formula; space group; system; theory; result
YMn₇O₁₂; Im3̄, cubic; -; r2SCAN meta-GGA; lead of parallel spins over the best other order 5 meV per magnetic atom
WAlB MAB phase; -; -; r2SCAN meta-GGA; "elongation of the equilibrium shape 1.03; flatness of the equilibrium shape 1.08; share of the equilibrium shape on its main form of face 47 %; mean surface energy of the equilibrium shape 2.228 J/m²; formation energy of a 5 nm particle -0.118 eV per atom; sphericity of the equilibrium shape 0.93"
Nb₄CoSi; P4/mcc, tetragonal; (3 3 2) surface, spin-paired calculation; GGA-PBEsol; work function 4.31 eV
arsenolite (As₄O₆); -; F_{O}; the study of a defect in HSE06 (with r²SCAN+rVV10's lattice and size correction); "defect's acceptor level by HSE06, above the valence-band top 3.13 eV; defect's deepest level by HSE06, from the nearer band edge 2.30 eV; dopant donor level below the conduction-band bottom, by HSE06 2.30 eV"